| Crystal | Case | Functional | Remark | log10(k/s⁻¹) from the adsorbed state at 250 °C |
|---|---|---|---|---|
| amorphous SiO2 with 4.1 OH per nm² | reaction Ru(tmm)(CO)3 → Ru(tmm)(CO)2* + CO (Ru(tmm)(CO)3 = tricarbonyl(trimethylenemethane)ruthenium) at a full inhibitor layer of pivalic acid (bound by tBuCOOH + OH* → C5H9O2* + H2O; 2.8 per nm²), less one molecule per cell,, 1.45 nm² cell, gas at 10 Pa | transition-state theory on rev-vdW-DF2//r2SCAN+rVV10 | not checked against measurements; one patch of a glass that a learned potential made; the slab has a lower form; with estimated vibrations | -6.3 |
| amorphous HfO2 with 6.7 OH per nm² | reaction BuPO3H2 → O2P(OH)Bu* + H* (by O-H scission; BuPO3H2 = butylphosphonic acid), 1.19 nm² cell, gas at 10 Pa | transition-state theory on HSE06-D3(BJ)//r2SCAN+rVV10 | r2SCAN+rVV10 missed its lab check on sticking probabilities; a lower path may exist; one patch of a glass that a learned potential made; with estimated vibrations | 12.9 |